According to r2SCAN meta-GGA, interstitial O in L12 Cu3Al in Pm-3m has a binding energy of a single interstitial O atom of 1.17 eV, a volume occupied by a single inserted O atom of 10.6 Å3 and a net cell magnetic moment change ΔM for one added O atom of 0.00 Bohr magnetons.
At the DFT (PBEsol) level, interstitial O in Mo2AlC MAX phase shows a binding energy of a single interstitial O atom of 3.17 eV, a volume occupied by a single inserted O atom of 5.0 Å3 and a net cell magnetic moment change ΔM for one added O atom of 0.00 Bohr magnetons.
At the r2SCAN meta-GGA level, interstitial O in Sc6N5 in C2/m shows a binding energy of a single interstitial O atom of 7.01 eV, a volume occupied by a single inserted O atom of -3.1 Å3 and a net cell magnetic moment change ΔM for one added O atom of 0.00 Bohr magnetons.
According to r2SCAN meta-GGA, interstitial O in tetragonal Co9Si4B2 in I-42m has a binding energy of a single interstitial O atom of -0.08 eV, a volume occupied by a single inserted O atom of 9.1 Å3 and a net cell magnetic moment change ΔM for one added O atom of 2.59 Bohr magnetons.
At the r2SCAN meta-GGA level, interstitial O in trigonal TaNbC in P3m1 shows a binding energy of a single interstitial O atom of 2.85 eV, a volume occupied by a single inserted O atom of 2.1 Å3 and a net cell magnetic moment change ΔM for one added O atom of 0.00 Bohr magnetons.
At the r²SCAN+rVV10 level, interstitial O in tetragonal CdZnTe2 in P-4m2 shows a binding energy of a single interstitial O atom of 0.44 eV, a volume occupied by a single inserted O atom of 12.0 Å3 and a net cell magnetic moment change ΔM for one added O atom of 0.00 Bohr magnetons.
According to r2SCAN meta-GGA, interstitial O in BaMg3Ga2 in C2/m has a binding energy of a single interstitial O atom of 3.95 eV, a volume occupied by a single inserted O atom of 12.1 Å3 and a net cell magnetic moment change ΔM for one added O atom of 0.00 Bohr magnetons.
At the r2SCAN meta-GGA level, interstitial O in monoclinic Sc2Zr3Ge4 in P21/c shows a binding energy of a single interstitial O atom of 4.36 eV, a volume occupied by a single inserted O atom of 6.4 Å3 and a net cell magnetic moment change ΔM for one added O atom of 0.00 Bohr magnetons.
According to r2SCAN meta-GGA, interstitial O in monoclinic NiPt3Si4 in P21/m has a binding energy of a single interstitial O atom of 1.28 eV, a volume occupied by a single inserted O atom of 12.3 Å3 and a net cell magnetic moment change ΔM for one added O atom of 0.00 Bohr magnetons.
According to r²SCAN+U, a native O interstitial in tetragonal Bi2NiO6 in P42/mnm (remark: may include the filling of a band) has a binding energy of a single interstitial O atom of -1.78 eV.
At the r2SCAN meta-GGA level, interstitial O in orthorhombic HfTaN2 in Pbcm shows a binding energy of a single interstitial O atom of 0.61 eV, a volume occupied by a single inserted O atom of 10.9 Å3 and a net cell magnetic moment change ΔM for one added O atom of 0.00 Bohr magnetons.
At the r2SCAN meta-GGA level, interstitial O in orthorhombic V4C3 in Cmmm shows a binding energy of a single interstitial O atom of 3.43 eV, a volume occupied by a single inserted O atom of 3.7 Å3 and a net cell magnetic moment change ΔM for one added O atom of 0.00 Bohr magnetons.